At the HSE06 level, Al₂Te₄O₁₁ (Pc, no. 7) shows a formation energy of -1.60 eV/atom.